DFT results

With HSE06, we obtain for trigonal CsH4N2Na [P3_221] a calculated bandgap of 3.3 eV.
Calculations on TlNiUS3 [Cmcm] with r2SCAN yield a calculated bandgap of 0.0 eV.
With HSE06, we obtain for monoclinic AsCuP [P2_1/c] a calculated bandgap of 1.3 eV.
With HSE06, we obtain for monoclinic C3H11IN2 [P2_1/c] a calculated bandgap of 5.7 eV.
With r2SCAN+rVV10, we obtain for BaCu2Te2Se6 [P-1] a calculated bandgap of 0.1 eV.
Calculations on trigonal BaGe4O9 [P321] with GW (G0W0 from r2SCAN) yield a calculated bandgap of 6.2 eV.
Calculations on Na6H5F [C2/m] with HSE06 yield a calculated bandgap of 5.2 eV.
With HSE06, we obtain for orthorhombic CuLaSe3Sr [Pnma] a calculated bandgap of 1.0 eV.
With r2SCAN, we obtain for tetragonal Cl2EuF2Sr [P4mm] a calculated bandgap of 1.3 eV.
Calculations on triclinic C13H13NO [P-1] with HSE06 yield a calculated bandgap of 4.5 eV.
Calculations on Ca2Au5Sn [I4mm] with r2SCAN yield a calculated bandgap of 0.0 eV.
Calculations on orthorhombic BrCl2U [Cmcm] with HSE06 yield a calculated bandgap of 2.4 eV.
Calculations on monoclinic Rb3Te6U2Y [C2/m] with r2SCAN+rVV10 yield a calculated bandgap of 0.3 eV.
Calculations on trigonal AgAuS4V2 [P-3m1] with HSE06 yield a calculated bandgap of 0.2 eV.
With r2SCAN+rVV10, we obtain for CsLi2ScI6 [R-3] a calculated bandgap of 2.7 eV.
With r2SCAN, we obtain for Ta12Sn3Bi [Pmmm] a calculated bandgap of 0.0 eV.
With HSE06, we obtain for monoclinic Ga2O7V2 [C2/c] a calculated bandgap of 2.4 eV.
Calculations on orthorhombic AgF8LiZn2 [Cmmm] with HSE06 yield a calculated bandgap of 1.6 eV.
Calculations on rhombohedral La3PaRb3Se8 [R-3m] with HSE06 yield a calculated bandgap of 2.1 eV.
Calculations on Tl4GaI5 [I4] with r2SCAN+rVV10 yield a calculated bandgap of 2.1 eV.
Calculations on monoclinic O4PuRb4 [C2/m] with HSE06 yield a calculated bandgap of 0.0 eV.
With HSE06, we obtain for triclinic F5Ge4O29Y14 [P1] a calculated bandgap of 2.1 eV.
With HSE06, we obtain for triclinic F6FeSn [P-1] a calculated bandgap of 2.5 eV.
Calculations on Rh2ZnIn [P4/mmm] with r2SCAN yield a calculated bandgap of 0.0 eV.